Computed values

crystal, case, theory, remark, result
a free-standing (001) film of 3 cation layers cut from polar orthorhombic (Pca21) HfO2, "polar axis c, with 1 × (OH⁻ added on the positive face and H⁺ added on the negative face) per 26 Å² cell", r2SCAN+rVV10, not checked against measurements; the bare film is only metastable, "total-energy change per pair of compensating surface charges, relative to the bare film, with H2O consumed (negative if favored) -3.745 eV"
"freestanding (010)-oriented Hf0.5Zr0.5O2 thin film 6 cation layers thick, cut from the ferroelectric orthorhombic Pca2_1 phase", "polar axis c, Hf and Zr in alternate planes, with 1 × (O added as a peroxide) on each face per 27 Å² cell", one-shot HSE06 on r2SCAN+rVV10 orbitals and geometries, not checked against measurements; the bare film is only metastable, "ΔE per O added as peroxide (from bare film + O2, ΔE < 0 favourable) 0.246 eV; ΔIP vs. bare film (bulk VBM reference, mean of both surfaces) -0.01 eV"
a free-standing (100) film of 6 cation layers cut from antipolar orthorhombic (Pbca) ZrO2, "indexed on a 10.1 × 5.3 × 5.1 Å cell, with 2 NH3 taken up on each face per 27 Å² cell", HSE06 on r2SCAN+rVV10 geometries, not checked against measurements; the bare film is only metastable, ΔE_ads per NH3 vs. the bare slab (exothermic if negative) -0.977 eV